Computed values

- the gas-phase reaction VCl3(SMe) → VCl3 + SMe: PBE0-D3(BJ) V-S bond length to the leaving ligand in the reactant 2.160 Å, total bond order to the leaving ligand (Wiberg-Mayer analysis) 1.29, relaxed force constant of the bond that breaks 245 N/m, Σq_Bader over the atoms of the leaving ligand, reactant state -0.22 e, D_e to unrelaxed fragments 247 kJ/mol